Computed values

At the DD-PBE0 on HSE06 geometries level, a Pb-for-Si substitution (Pb(Si)) in α-quartz silicon dioxide (charge +1, spin 1/2, about C1 symmetry, nucleus: Si with 4 O at 1.60 to 1.64 Å, 3.79 Å from the atom with the most spin) (remark: HSE06, which gave the structure, may spread the hole too far; the isotropic part lacks core polarization) shows an isotropic part of the ²⁹Si hyperfine tensor of 1.83 MHz and an A_dip(²⁹Si) (A∥ = A_iso + 2A_dip) of -0.34 MHz. According to r2SCAN on HSE06 geometries, a substitutional B dopant neighboring a substitutional Ga dopant (B(Si)–Ga(Si)) in diamond cubic silicon in Fd-3m (charge -1, spin 1/2, about C3v symmetry, nucleus: Si with 4 Si at 2.36 to 2.40 Å, 3.63 Å from the atom with the most spin, mean of 3 alike) (remark: probably depends on the cell's size; the isotropic part lacks core polarization) has an isotropic part of the ²⁹Si hyperfine tensor of -22.1 MHz and an A_dip(²⁹Si) (A∥ = A_iso + 2A_dip) of -5.63 MHz. According to DD-PBE0 on HSE06 geometries, a N-for-C substitution neighboring a F interstitial (N(C)–F(i)) in 4H-silicon carbide in P63mc (4H polytype, charge +1, spin 1/2, on the quasi-cubic site of C, about Cs symmetry, nucleus: Si with 4 C at 1.87 to 1.91 Å, 2.44 Å from the atom with the most spin) (remark: this charge is never the stable one; the isotropic part lacks core polarization) has an isotropic part of the ²⁹Si hyperfine tensor of -20.8 MHz and an A_dip(²⁹Si) (A∥ = A_iso + 2A_dip) of -0.21 MHz. At the r2SCAN on HSE06 geometries level, a C-for-Si substitution neighboring an O-for-N substitution (C(Si)–O(N)) in β-silicon nitride in P63/m (charge 0, spin 1/2, on the N site with 3 Si at a mean 1.73 Å, about Cs symmetry, nucleus: Si with 4 N at 1.73 to 1.78 Å, 2.9 Å from the atom with the most spin, mean of 2 alike) (remark: the isotropic part lacks core polarization) shows an isotropic part of the ²⁹Si hyperfine tensor of -49.5 MHz and an A_dip(²⁹Si) (A∥ = A_iso + 2A_dip) of -3.40 MHz.